DFT results

- Ni5Co5Cu (space group Cm): HSE magnetic moment per atom 1.22 Bohr magnetons per atom
- Zn8In8PO19 (space group R3m): r²SCAN calculated highest occupied to lowest unoccupied eigenvalue gap 0.000 eV
- TlCuF$_{3}$ (space group I4/mcm), (100) facet, thickness t = 8.9 Å: LDA electronic density of states near the Fermi level (within about 0.2 eV) 0.261 states/eV per atom
- CoCr$_{2}$Se$_{4}$ (space group C2/m), (110) facet, thickness t = 3.4 Å: r2SCAN+rVV10 magnetic moment per atom 1.00 Bohr magnetons per atom
- BaAu$_{3}$Ga$_{2}$ (space group P6/mmm), point defect H$_\text{i}^{0}$, pure-element reservoirs, 36-atom supercell: HSE (remark: doubtful: it includes the strain energy of another functional's geometry) formation energy 0.33 eV
- AgGa2AsSeS (space group C2221): WC (remark: doubtful: it includes the strain energy of another functional's geometry) ΔH$_{mix}$ relative to AgGa$_{2}$AsSe$_{2}$ (I-4m2) and AgGa$_{2}$AsS$_{2}$ (I-4m2) -1.755 meV per atom
- Ga$_{5}$BN$_{6}$ (space group P-62m): rev-vdW-DF2 electron effective mass 0.27 m0
- SrMg2Ir2, (100) film, about 11 Å thick (on the ordered crystal's own axes): TASK vacuum work function 3.36 eV
- Ca2Pt3NiSi4 (space group P-4m2), neutral Si vacancy (site 2 of 3), 30-atom cell: r²SCAN electronic density of states near the Fermi level (within about 0.4 eV) 0.505 states/eV per atom
- spinel Mg$_{2}$SiO$_{4}$, point defect Sn$_\text{Mg}$, 1 out of 16: r2SCAN+rVV10 calculated width of the largest electronic gap close to E$_{F}$ 2.706 eV, calculated highest occupied to lowest unoccupied eigenvalue gap 2.411 eV; vs lab value: undoped Mg2SiO4 (forsterite, Pnma): band gap 8.8 eV
- CrPO5, N substituting for P in a sheet, 1 in 4: mBEEF IP 7.88 eV
- Al$_{5}$InGa$_{2}$Sb$_{4}$As$_{4}$ (space group P1): GGA-PBEsol volume per atom 27.0 A^3/atom
- CaPd$_{2}$NiGa$_{4}$ (space group R-3m), point defect Co$_\text{Pd}$, 1 out of 8: vdW-DF2 (remark: doubtful: it includes the strain energy of another functional's geometry) substitution energy 0.66 eV
- HfAg$_{4}$Zn$_{5}$ (space group P4/mmm), (110) facet, thickness t = 8.7 Å: HSE vacuum work function 4.31 eV
- CaRuBi$_{2}$O$_{8}$ (space group P2/m), point defect N$_\text{O}$ (site 1 of 3), 1 out of 16: r²SCAN lattice parameter a 4.846 Å, b 6.764 Å, unit-cell parameter c 4.890 Å, average bond length at the dopant site (3 nearest neighbors) 2.212 Å, change in cell volume per atom -1.485 %
- ZrNiSi (space group I4/mmm): vdW-DF-C09 electronic density of states near the Fermi level (within about 0.2 eV) 0.684 states/eV per atom
- InGaMgO4 (space group R3m), neutral H interstitial, 28-atom cell, from the pure elements: PET-OMat-S (machine-learned potential) formation energy 1.26 eV
- HfPt$_{3}$Pd$_{4}$ (space group Immm), (100) facet, thickness t = 9.8 Å: r2SCAN+D3(BJ) electronic density of states near the Fermi level (within about 0.2 eV) 0.852 states/eV per atom
- Y6ZnTe2 (space group P-62m), S substituting for Te, 1 in 6: GGA-PBEsol electronic density of states near the Fermi level (within about 0.4 eV) 1.205 states/eV per atom
- ordered Ge$_{1.5}$Si$_{1.5}$N$_{4}$ (space group P-6): DD-r2SCANH calculated width of the largest electronic gap close to E$_{F}$ 5.593 eV, calculated highest occupied to lowest unoccupied eigenvalue gap 5.593 eV
- AgCu$_{7}$ (space group Cmmm), point defect C$_\text{i}^{0}$, 32-atom host supercell: LDA electronic density of states near the Fermi level (within about 0.4 eV) 0.299 states/eV per atom
- Co, (0001) film, thickness ~15 Å, Ni replacing the outermost Co atoms: GGA-PBEsol vacuum work function 5.05 eV
- Sr$_{4}$SbP$_{2}$ (space group I-42d), point defect In$_\text{Sb}$, 1 out of 4: MS1 electronic density of states near the Fermi level (within about 0.4 eV) 0.300 states/eV per atom
- CaTe3O8 (space group C2/c): sX-LDA calculated width of the largest electronic gap close to E$_{F}$ 3.565 eV, calculated highest occupied to lowest unoccupied eigenvalue gap 3.565 eV